Calculations on the Si-S pair (Si on Cu's site and S on Cu's site) in Cu [Fm-3m] (108-site supercell, 3.79 Å apart, on lattice sites 3.57 Å apart, sharing 4 host neighbours) with r²SCAN (remark: this method missed its lab check on indium's pairs in Cu and Ag) yield a binding energy Eb (positive values indicate an attractive interaction) of 0.032 eV.